First-principles data

formula & symmetry & system & functional & remark & result \\
\hline
Y-doped polar orthorhombic ZrO$_{2}$ (Pca2₁) with Y on 6.25% of cation sites and charge-compensating vacancies on 1.56% of O sites & - & biaxially strained (+3%) (001) film, one Zr$_{30}$Y$_{2}$O$_{63}$ special quasi-random supercell, monodomain state, direction 1 the long axis and direction 3 the polar axis, with P measured from fluorite & GGA-PBEsol & not checked against measurements & elastic tensor component C$_{11}$ 154 GPa; elastic tensor component C$_{22}$ 310 GPa; elastic tensor component C$_{33}$ 306 GPa; elastic tensor component C$_{23}$ 94 GPa; elastic tensor component C$_{13}$ 49 GPa; elastic tensor component C$_{12}$ 29 GPa \\
PbZrO3 & Pbam & Ca on Zr's site & r²SCAN & this charge state isn't settled & Q$_{Bader}$(Ca), q = 0 1.58 e; Q$_{Bader}$(Ca), q = -2 1.56 e \\